Simulation summary

Within r²SCAN+rVV10 with HSE06 band edges, Zn vacancy in CdZnSe2 (R3m) is found to have a double acceptor level (-/2-) above E_v of 0.74 eV and a double acceptor level (-/2-) below E_c of 0.98 eV.
Within r²SCAN with HSE06 band edges, a substitutional vanadium impurity at the Nb site in CuNbS3 (Pnma, no. 62) is found to have an acceptor level (0/-) above E_v of 0.73 eV and an acceptor level (0/-) below E_c of 0.28 eV.
Within r2SCAN, Be on Al's site next to Si on Al's site in wurtzite AlN (P63mc) is found to have a donor level (+/0) above E_v of -0.03 eV.
Within r²SCAN with HSE06 band edges, C on P's site in BaP10 (Cmc21) (site 4a at 0 0.45 0.94) is found to have a donor level (+/0) above E_v of 0.19 eV, a donor level (+/0) below E_c of 1.76 eV, an acceptor level (0/-) above E_v of 0.69 eV and an acceptor level (0/-) below E_c of 1.26 eV.